Calculated properties

## thermal atomic layer deposition of MoSi<sub>2</sub> on the Si-terminated (10-11) surface of hexagonal MoSi<sub>2</sub> using sequential MoO<sub>2</sub>Br<sub>2</sub>, Si<sub>2</sub>Cl<sub>6</sub> and H<sub>2</sub> pulses, doses: 10 Pa for 2 s then 100 Pa for 10 s then 100 Pa for 10 s, with 5 s purges
a mean-field microkinetic model on rev-vdW-DF2 (worse than guessing on published processes) results
remark: this model missed its lab check; some by-products' volatility is assumed; saturation is unsure, as dense layers rebuild the surface; no growth of MoSi2, with solid SiO2 favoured; that may be false, as this functional puts deposition too far uphill
net Mo growth per cycle (100 °C): 0.00 atoms/nm²
net Si growth per cycle (100 °C): 0.00 atoms/nm²
net Mo growth per cycle (200 °C): 0.00 atoms/nm²
net Si growth per cycle (200 °C): 0.0076 atoms/nm²
net Mo growth per cycle (300 °C): 0.00 atoms/nm²
net Si growth per cycle (300 °C): 0.00 atoms/nm²

## three-step thermal ALD of Mo on the Mo(111) surface with sequential Mo(CO)6, O2 and H2 exposures, doses: 10 Pa for 2 s then 100 Pa for 10 s then 100 Pa for 10 s, with 5 s purges
a mean-field microkinetic model on RPBE//rev-vdW-DF2 (worse than guessing on published processes) results
remark: this model missed its lab check; the model has no sink for the precursor's carbon, so any that stays limits growth; saturation is unsure, as dense layers rebuild the surface; unlimited, CVD-like growth from an endless supply of gas, with solid Mo2C favoured
net Mo growth per cycle (400 °C): 70000 atoms/nm²

## thermal ALD of Mo2N on Mo/N-terminated β-Mo2N(001) from MoI4, then N2H4, doses: 10 Pa for 2 s then 100 Pa for 10 s, with 5 s purges
a mean-field microkinetic model on RPBE//rev-vdW-DF2 (worse than guessing on published processes) results
remark: this model missed its lab check; the model lacks some of a nitride's states, so a lack of growth may be false; growth from the precursor alone may be false; saturation is unsure, as dense layers rebuild the surface; unlimited, CVD-like growth from an endless supply of gas, off the film's composition; the amount may depend on the film's assumed reach
net Mo growth per cycle (400 °C): 31 atoms/nm²
net N growth per cycle (400 °C): 31 atoms/nm²

## thermal AB-cycle ALD of Mo<sub>5</sub>Si<sub>3</sub> (A = MoCl<sub>4</sub>, B = Si<sub>2</sub>H<sub>6</sub>) on Si-terminated Mo<sub>5</sub>Si<sub>3</sub>(110), doses: 10 Pa for 2 s then 100 Pa for 10 s, with 5 s purges
a mean-field microkinetic model on RPBE//rev-vdW-DF2 (worse than guessing on published processes) results
remark: this model missed its lab check; some by-products' volatility is assumed; no growth of Mo5Si3; that may be false, as this functional puts deposition too far uphill
net Mo growth per cycle (100 °C): 0.00 atoms/nm²
net Si growth per cycle (100 °C): 0.00 atoms/nm²
net Mo growth per cycle (200 °C): 0.00 atoms/nm²
net Si growth per cycle (200 °C): 0.00 atoms/nm²